{"compound": "InGaZnO4 in non-crystalline form", "system": "reaction In-O + HF → In-F + H-O of one molecule with one In-O bond, at one typical 2.26 Å bond of the attacked InO6 unit, leaving-group O attached to 2 Zn and 2 In, its other bonds at 90°, 99° and 132° to this one", "method": "r²SCAN+rVV10", "remark": "this method missed its lab check on reaction energies; a learned potential made the glass; other bonds change too; the search is unsure in glasses with a metal; the molecule falls apart with no barrier", "free energy of reaction (each gas at 1 bar, 25 °C) [eV]": 0.69, "free energy of reaction (each gas at 1 bar, 400 °C) [eV]": 1.28, "free energy of reaction (each gas at 1 bar, 900 °C) [eV]": 2.04}
{"compound": "O vacancy near the interface of SiO2 on relaxed Si0.25Ge0.75(001)", "system": "in a-SiO2, 1.6 Å from interface 2, site bonded to 2 Si, EF at the Si0.25Ge0.75 VBM, referenced to molecular O2", "method": "HISS", "remark": "one site in one model; not checked against measurements", "formation energy (charge +2) [eV]": 8.03, "formation energy (charge +1) [eV]": 8.00, "formation energy (charge 0) [eV]": 5.57}
{"compound": "surface reaction Al(N(CH3)2)3(ads) + NiCl2(ads) → Al(N(CH3)2)3Cl(ads) + NiCl(ads) on Al-terminated NiAl(100)", "method": "rev-vdW-DF2", "remark": "close to its periodic image, so may depend on the cell's size", "Ni-Cl distance in the transition state (breaking bond) [Å]": 4.28, "Al-Cl distance in the transition state (forming bond) [Å]": 2.54, "magnitude of the transition state's imaginary frequency (rigid slab) [cm-1]": 38, "net Bader charge on the adsorbate in the transition state [e]": -3.45, "zero-point correction to the forward barrier [eV]": 0.02}
{"compound": "amorphous Hf2Si2O5N2", "system": "one N2 molecule, at one cell's lowest site, centred 2.42 Å from the nearest atom of the undisturbed glass, closest contact N to O 2.57 Å", "method": "r²SCAN on r²SCAN+rVV10 geometries", "remark": "not checked against measurements; a learned potential made the glass", "solution energy (from the free gas, negative if bound) [eV]": 0.60}